Computed values

BLYP predicts that Pb2CdSnS4 in R3m has a hole mass (harmonic mean over directions) of 0.800 m_e.

r²SCAN predicts that Be2ZnHgS4 in P-42m has a hole mass (harmonic mean over directions) of 0.440 m_e.

r²SCAN+D3(BJ) gives YHfNO2 in I212121 a hole mass (harmonic mean over directions) of 1.005 m_e and a highest zone-centre vibration of the computed cell of 861.0 cm⁻¹.

r²SCAN+SOC predicts that Fr2NaScBr2Cl4 in I4/mmm has a hole mass (harmonic mean over directions) of 1.606 m_e.

SOGGA predicts that Pb2Hg2Zn3Te7 in R3m has a hole mass (harmonic mean over directions) of 0.440 m_e.

r²SCAN+rVV10 predicts that TiSi3C4 in R3m has a hole mass (harmonic mean over directions) of 0.699 m_e.

r²SCAN gives Cs3RbBr4 in Cmmm (remark: doubtful) a hole mass (harmonic mean over directions) of 1.604 m_e.

vdW-DF-cx predicts that NaLi2P in Fm-3m has a hole mass (harmonic mean over directions) of 0.368 m_e, a shear modulus (Hill average) of 28.50 GPa, a Young's modulus (Hill average) of 68.25 GPa, an elastic constant C11 of 69.80 GPa and an elastic constant C12 of 21.48 GPa.

r²SCAN predicts that InGaGe2O7 in Imma (remark: doubtful) has a hole mass (harmonic mean over directions) of 1.746 m_e.

r²SCAN predicts that PbGe3Si2N8 in R3m (remark: doubtful) has a hole mass (harmonic mean over directions) of 1.867 m_e.

vdW-DF-cx predicts that Ba3Hf2S7 in I4/mmm has a hole mass (harmonic mean over directions) of 0.799 m_e.

PBEsol+D3(BJ)-ATM gives RbKNa2Se2 in P4mm a hole mass (harmonic mean over directions) of 1.104 m_e, a shear modulus (Hill average) of 12.55 GPa, a Young's modulus (Hill average) of 32.28 GPa, an elastic constant C11 of 45.51 GPa and an elastic constant C12 of 9.58 GPa.